Computed values

Task: estimate the RPBE result for the Σ3 (22-1)/(001)[1-10] asymmetric tilt grain boundary in fcc Cu (pulled along its normal at 0 K with the lateral lattice held, 42-site bicrystal 2.5 Å across at its narrowest with boundaries 13 Å apart, 450 eV cutoff, strain counted from the clean bicrystal's length, tension positive) (remark: not fully relaxed).
Answer: normal traction at 18.75% strain 10.7 GPa, normal traction at 19.5% strain 11.2 GPa and normal traction at 21% strain 10.7 GPa

Q: What does r2SCAN meta-GGA give for the Σ5 (210)[001] symmetric tilt grain boundary in CsCl-type NiAl (pulled along its normal at 0 K with the lateral lattice held, 88-site bicrystal 5.7 Å across at its narrowest with boundaries 14 Å apart, 450 eV cutoff, strain counted from the clean bicrystal's length, tension positive) (remark: not fully relaxed)?
A: The normal traction at 13.5% strain is 12.6 GPa, the normal traction at 15% strain is 12.7 GPa, the normal traction at 18% strain is 12.8 GPa and the normal traction at 21% strain is 10.4 GPa.

Task: estimate the RPBE result for ideal, defect-free fcc Ir (pulled normal to (210) at 0 K with the lateral lattice held and no shear, in its smallest cell, which allows no slip, tension positive).
Answer: normal traction at 0% strain -0.1 GPa, normal traction at 3% strain 15.6 GPa, normal traction at 6% strain 27.2 GPa, normal traction at 9% strain 35.2 GPa, normal traction at 12% strain 39.9 GPa and normal traction at 15% strain 42.0 GPa

Task: estimate the DFT (PBEsol) result for the [1-210] symmetric tilt grain boundary with (20-21) boundary plane in hcp Ru (pulled along its normal at 0 K with the lateral lattice held, 44-site bicrystal 2.7 Å across at its narrowest with boundaries 13 Å apart, 450 eV cutoff, strain counted from the clean bicrystal's length, tension positive) (remark: not fully relaxed).
Answer: normal traction at 18% strain 27.5 GPa

Task: estimate the RPBE result for the Σ3 (112)[1-10] symmetric tilt grain boundary in bcc W (pulled along its normal at 0 K with the lateral lattice held, 20-site bicrystal 2.7 Å across at its narrowest with boundaries 13 Å apart, 450 eV cutoff, strain counted from the clean bicrystal's length, tension positive) (remark: not fully relaxed).
Answer: normal traction at 22.5% strain 28.2 GPa and normal traction at 24% strain 29.0 GPa

Q: What does r2SCAN meta-GGA give for the (11-21)[1-100] symmetric tilt grain boundary in hcp Ti (pulled along its normal at 0 K with the lateral lattice held, 36-site bicrystal 5.1 Å across at its narrowest with boundaries 13 Å apart, 450 eV cutoff, strain counted from the clean bicrystal's length, tension positive) (remark: a lower structure of the boundary may exist; the cell's two boundaries interact; not fully relaxed)?
A: The normal traction at 36% strain is 12.0 GPa.

Q: What does RPBE give for interstitial N at the Σ5 (310)[001] symmetric tilt grain boundary in bcc Mo (one N atom per 0.31 nm² of boundary, pulled along its normal at 0 K with the lateral lattice held, 52-site bicrystal 5.2 Å across at its narrowest with boundaries 13 Å apart, strain counted from the clean bicrystal's length, tension positive)?
A: The normal traction at 0% strain is -2.9 GPa, the normal traction at 3% strain is 8.2 GPa and the normal traction at 6% strain is 16.8 GPa.

Task: estimate the DFT (PBEsol) result for K replacing Au at the Σ7 (321)[-111] symmetrical tilt grain boundary in face-centred cubic Au (one K atom per 0.32 nm² of boundary, pulled along its normal at 0 K with the lateral lattice held, 44-site bicrystal 5.1 Å across at its narrowest with boundaries 12 Å apart, strain counted from the clean bicrystal's length, tension positive) (remark: not fully relaxed; a rearranged structure's, as it has already given way in part).
Answer: normal traction at 9% strain 1.7 GPa, normal traction at 12% strain 1.7 GPa, normal traction at 21.75% strain 5.3 GPa, normal traction at 22.5% strain 5.4 GPa, normal traction at 24% strain 5.4 GPa and normal traction at 27% strain 5.3 GPa

Task: estimate the RPBE result for a perfect crystal of fluorite NiSi2 (pulled normal to (113) at 0 K with the lateral lattice held and no shear, in its smallest cell, which allows no slip, tension positive).
Answer: normal traction at 30% strain 19.2 GPa and normal traction at 33% strain 17.7 GPa

Q: What does DFT (PBEsol) give for the (103)[010] symmetric tilt grain boundary in C11b MoSi2 (pulled along its normal at 0 K with the lateral lattice held, 36-site bicrystal 3.2 Å across at its narrowest with boundaries 12 Å apart, 450 eV cutoff, strain counted from the clean bicrystal's length, tension positive) (remark: not fully relaxed)?
A: The normal traction at 15% strain is 21.3 GPa.